DFT results

When the neutral Cu vacancy (site 2 of 3) in Pt₂NiCu₅ (Pbam) (supercell of 32 atoms) is calculated with vdW-DF2, the D(E) averaged from about 0.4 eV below to about 0.4 eV above E_F is 0.753 states/eV per atom.